At the BEEF-vdW level, a Ba_Sr (q = 0) center in BaSrBiAt (space group R3m) (28-atom cell, from the pure elements) (remark: doubtful: it includes the strain energy of another functional's geometry) shows a defect formation energy of -0.13 eV.

According to LDA, a (11-20)-oriented surface of calcium zinc oxysulfide (space group P63mc) (5.6 Å film) (remark: doubtful: it includes the strain energy of another functional's geometry) has a γ_surf of 0.95 J/m².

According to r2SCAN+D3(BJ), a Sb_In center in Bi2Te3-type indium(III) telluride (1 in 14) has a lattice parameter along the a axis of 4.271 angstrom.

At the r2SCAN level, a (010)-oriented surface of InAl2Sb3 (space group Cc) (13.3 Å film) shows an E_vac − E_VBM of 4.96 eV.

According to PBEsol, a Vac_Ru (q = 0) center in RuIr3Co3 (space group P63/m) (28-atom cell) (remark: doubtful) has a net spin magnetic moment per cell of 14.07 μB.

According to PBEsol, a (101)-oriented surface of Ba2SmCu3O6 (space group P4/mmm) (3.7 Å film) has a work function Φ of 3.88 eV.

At the HSE06 level, a (100)-oriented surface of Li5CuO4 (space group P-1) (9.9 Å film) shows an E_vac − E_VBM of 5.41 eV.

According to BLYP, a neutral Ir-on-Sn antisite in Sr5IrSnN2 (space group P4/mmm) (36-atom cell) (remark: not the ground state) has an average DOS within approximately ±0.4 eV of the Fermi level of 0.630 states/eV per atom, a degree of spin polarisation around EF of -4.88 %, a net spin magnetic moment per cell of 6.851 μB and a maximum site-projected spin moment of 0.768 μB.

At the r2SCAN level, a neutral Nb-on-V antisite in TaNb2VN4 (space group P-6m2) (32-atom cell) shows an average DOS within approximately ±0.4 eV of the Fermi level of 0.130 states/eV per atom.

According to PBEsol, YTi2Rh2 (space group I4/mmm) (remark: without LO-TO splitting) has a highest optical phonon frequency at Γ of 288 1/cm.

At the PBEsol level, a Nb_Ta center (site 3 of 4) in Ta4V2C3 (space group P3m1) (1 in 16) shows a substitutional energy of 0.17 eV.

At the HSE06+D3 level, a free-standing 2D crystal of arsenic dioxide (space group Pnma) (2 layers) shows an average nearest-neighbor distance ⟨dNN⟩ of 1.705 angstrom, a thickness d from the bottommost to the topmost atom of 10.02 angstrom and an average interlayer distance d of 4.419 angstrom.

According to TM, V2W3Sn (space group Cmmm) has an average DOS within approximately ±0.4 eV of the Fermi level of 0.670 states/eV per atom.

At the LDA level, a (11-20)-oriented surface of In3AlAs2Sb2 (space group P3m1) (8.8 Å film) shows an electron affinity (EA) of 4.03 eV.

According to PBEsol+DMFT, a (0001)-oriented surface of Sc2Pd2Sn (space group R-3m) (4.9 Å film) has a largest screened d-shell local moment in the paramagnetic phase of 0.000 μB, a largest instantaneous d-electron local moment of 0.730 μB and a quasiparticle mass renormalization of 1.003.

At the HSE06 level, Ti2TaNb8 (space group C2/m) (remark: doubtful: it includes the strain energy of another functional's geometry) shows an enthalpy of formation of 0.04 eV per atom.